Calculated properties

TaSi2 (P6222), Pt on Ta's site | r²SCAN + defect scattering theory (remark: not checked against measurements) | direction-averaged residual resistivity per atomic percent in the dilute limit: 83.2 μΩ cm per at.% | a-axis residual resistivity per atomic percent in the dilute limit: 94.4 μΩ cm per at.% | residual resistivity increase per at.% of defects along [001], dilute limit: 61.0 μΩ cm per at.%
orthorhombic Al3Ni (Pnma), Ni vacancy (V_Ni) | PBEsol + defect scattering theory (remark: not checked against measurements) | direction-averaged residual resistivity per atomic percent in the dilute limit: 12.5 μΩ cm per at.%
cubic Ni3Si (Pm-3m), off-center substitutional N at the Si site | r²SCAN + defect scattering theory (remark: not checked against measurements; another form has nearly the same energy) | residual resistivity per atomic percent in the dilute limit: 54.8 μΩ cm per at.%
cubic Cu (Fm-3m), S interstitial (S_i) | RPBE + defect scattering theory | residual resistivity per atomic percent in the dilute limit: 9.86 μΩ cm per at.%
cubic IrAl (Pm-3m), off-center substitutional N at the Ir site | r²SCAN + defect scattering theory (remark: not checked against measurements; may not be converged with the cell's size; spin-orbit coupling would change it) | residual resistivity per atomic percent in the dilute limit: 18.7 μΩ cm per at.%
cubic ScAl (Pm-3m), interstitial Sc (Sc_i), one host Al atom pushed out of its lattice position | RPBE + defect scattering theory (remark: not checked against measurements; may not be converged with the cell's size; less reliable, as a host atom has left its site; may depend on the cell's size; it's magnetic in only some functionals) | residual resistivity per atomic percent in the dilute limit: 44.7 μΩ cm per at.%
cubic CoSi2 (Fm-3m), Si-site Zr (Zr_Si) | LAK + defect scattering theory (remark: not checked against measurements) | residual resistivity per atomic percent in the dilute limit: 15.1 μΩ cm per at.%
cubic Al (Fm-3m), substitutional Cd impurity (Cd_Al) | LAK + defect scattering theory | residual resistivity per atomic percent in the dilute limit: 0.608 μΩ cm per at.%